Simulation summary

Within r2SCAN+rVV10, the band of the O-H stretch of weakly hydrogen-bonded OH bonded to Si (the lower in wavenumber of 2 such; 2 modes per cell) at the reacting site before the step O-H* + SiMe2(NMe2)2 → O-SiMe(NMe2)2* + CH4 on SiO2(101) (α-cristobalite, 4.9 single silanols/nm²) (1.6 nm² cell) is found to have a mean internuclear distance r of the bonds taking part in the stretch of 0.968 Å, an interatomic force constant along the bond axis, from the Cartesian Hessian of 47.1 eV/Å² and a H···O hydrogen bond distance of 2.30 Å.